First-principles data

With ωB97X-D3(BJ), we obtain for gaseous NbPhF4⁻ (doublet, anion of: tetrafluoro(phenyl)niobium) a lowest Hirshfeld spin population on a single F atom of 0.01 and a highest fluorine atomic spin population (Hirshfeld) of 0.06.
With DD-RSH-CAM, we obtain for Sc at the As position in alpha-As<sub>2</sub>Te<sub>3</sub> in C2/m, monoclinic (Wyckoff letter i, multiplicity 4, bonded to 6 Te, mean bond length 2.87 Å) (remark: this charge state isn't settled) a nearest-neighbour Sc–Te distance, charge state 0 of 2.85 angstrom and a Sc off-site displacement, q = 0 of 0.13 angstrom.
With r2SCAN, we obtain for an O atom (bonded to 2 Ga and 1 Zn; 3.28 Å from the defect) at an O vacancy (charge 0; the missing O was bonded to 1 In, 2 Ga and 1 Zn; nearest metals In at 1.6 Å, Ga at 1.7 Å, Ga at 2.3 Å, Zn at 2.8 Å and Ga at 3.4 Å) in amorphous indium gallium zinc oxide with an atomic ratio of In:Ga:Zn = 2:3:1 (remark: not checked against measurements; a learned potential made the glass; with the core hole its sign may differ) an initial-state oxygen 1s core-electron binding energy minus its mean value in the film without defects of -0.02 eV and an O 1s BE shift (initial state only, same atom, defective minus pristine) of 0.07 eV.
With r2SCAN+rVV10, we obtain for the removal of one surface atom as RhF3(g) on F-covered Rh(111) at a coverage of 5.4 F atoms/nm², starting from the clean surface (surface area of 0.75 nm² per cell) (remark: not checked against measurements; an upper bound; its electronic state is in doubt; r2SCAN+rVV10's magnetism here may be an artefact) a removal energy of the most easily removed site found, with surface species providing any ligands of 5.86 eV.